formula	space group	theory	calculated minimum direct band gap with spin-orbit coupling [eV]
CsCaTaS4	P21/m	r²SCAN+rVV10	2.85
Hg2P2Se6	C2/c	r²SCAN+rVV10	1.38
TlAgBeF4	P21/m	DFT (r2SCAN)	3.26
Li3IBr2	Imm2	r²SCAN+rVV10	4.67
BiB2O4(OH)	P31	DFT (r2SCAN)	3.48
SrCaSn2Te4	P2/m	r²SCAN+rVV10	1.15
BaCa2SbP	P4mm	r²SCAN+rVV10	1.84
HfZrSe6	Pm	r²SCAN+rVV10	0.80
Ag2PbSiF8	P2/m	DFT (r2SCAN)	2.21
YAuS2	R-3m	r²SCAN+rVV10	2.64
C11H18N2Sn	P-1	r²SCAN+rVV10	3.19
LiNbIrIn	F-43m	DFT (r2SCAN)	1.25
Ra2LuNbO6	Fm-3m	DFT (r2SCAN)	3.42
Cs2SnBr5F	I4mm	r²SCAN+rVV10	2.06
Cs3RbHg2Cl8	P-3m1	r²SCAN+rVV10	3.57
PaOTeBr	R3m	r²SCAN+rVV10	0.40